Calculated properties

SevenNet-0 (machine-learned potential) predicts that monoclinic V₃BaO₈ [C2/m] (remark: without LO-TO splitting) has a highest Γ-point phonon frequency of 939 cm^-1.